Simulation summary

Formula & Space group & System & Theory & Calculated smallest direct gap [eV] \\
\hline
InGa3Al2N6 & R3 & -3% biaxial strain in the (11-20) plane, other dimensions held & HSE06@PBE & 3.602 \\